First-principles data

CCHCCCHCHCC* on Rh(100) was studied in rev-vdW-DF2, where its nearest-neighbour C_ads–Rh_surf distance equals 1.98 angstrom and its longest C-C bond length in the adsorbate equals 1.45 angstrom.